When the gas-phase dissociation PO(OH)2⁻ → P(OH)2 + O⁻ is calculated with ωB97M-V//ωB97X-D3(BJ) (remark: not checked against measurements), the ΔE_diss(0 K) is 6.33 eV.